DFT results

Nb2GaC MAX phase in P63/mmc, Pb substituting for Nb, 1 in 16 / HSE06 / near-Fermi-level density of states (DOS, window half-width ≈ 0.4 eV): 0.344 states/eV per atom
Cu9Al2In in #71 / vdW-DF3-opt2 / near-Fermi-level density of states (DOS, window half-width ≈ 0.4 eV): 0.262 states/eV per atom
RuRh4Pt7 in P-3m1, Pd substituting for Rh (site 1 of 2), 6.25% Pd / r2SCAN+SOC / near-Fermi-level density of states (DOS, window half-width ≈ 0.4 eV): 1.416 states/eV per atom
Zr4As3 in #220, V_{Zr}[0], supercell of 28 atoms / PBEsol / near-Fermi-level density of states (DOS, window half-width ≈ 0.4 eV): 0.554 states/eV per atom
Mg12PtIn3 in #123, Pt_{i}[0], supercell of 32 atoms / r2SCAN+D3(BJ)+SOC / near-Fermi-level density of states (DOS, window half-width ≈ 0.4 eV): 0.376 states/eV per atom
HfTa3Mn8 in #156 / r2SCAN+rVV10 (remark: doubtful: the cells may be in different spin or electronic states, so their differences needn't come from the stated change) / near-Fermi-level density of states (DOS, window half-width ≈ 0.4 eV): 0.891 states/eV per atom / degree of spin polarisation around EF: -2.98 %
Zr4CN3 in #2, V_{Zr}[0] (site 5 of 5), supercell of 32 atoms / LDA / near-Fermi-level density of states (DOS, window half-width ≈ 0.4 eV): 0.243 states/eV per atom
In3Au3PdSn2 in #156 / PBEsol / near-Fermi-level density of states (DOS, window half-width ≈ 0.4 eV): 0.348 states/eV per atom
Ca9In3O2 in #164 / MS1 / near-Fermi-level density of states (DOS, window half-width ≈ 0.4 eV): 0.657 states/eV per atom
FeIrB in #43, V_{B}[0], supercell of 24 atoms / r2SCAN / near-Fermi-level density of states (DOS, window half-width ≈ 0.4 eV): 0.521 states/eV per atom / degree of spin polarisation around EF: -48.37 % / total magnetic moment per cell: 24.34 μB / largest single-site spin moment (m_max): 3.167 μB
Cu2GeS3 in Imm2, Na substituting for Ge, 1 in 5 / r2SCAN+D3(BJ) / near-Fermi-level density of states (DOS, window half-width ≈ 0.4 eV): 0.388 states/eV per atom
TaMo5W3 in #44 / r2SCAN / near-Fermi-level density of states (DOS, window half-width ≈ 0.4 eV): 0.445 states/eV per atom / formation energy referenced to the I4/mmm phases of TaW8 and TaMo8: 1.585 meV/atom
Fe7Rh in #166 / PBEsol / near-Fermi-level density of states (DOS, window half-width ≈ 0.4 eV): 0.924 states/eV per atom / degree of spin polarisation around EF: 12.95 % / largest single-site spin moment (m_max): 2.480 μB
V6RhSi in #200 / MS0 / near-Fermi-level density of states (DOS, window half-width ≈ 0.4 eV): 1.020 states/eV per atom
ErPt2 in Fd-3m, Zr substituting for Er, 1 in 8 / r2SCAN (remark: not the ground state; doubtful) / near-Fermi-level density of states (DOS, window half-width ≈ 0.4 eV): 1.506 states/eV per atom / total magnetic moment per cell: 19.82 μB
TiCo in #62, V_{Ti}[0], supercell of 32 atoms / BEEF-vdW / near-Fermi-level density of states (DOS, window half-width ≈ 0.4 eV): 0.930 states/eV per atom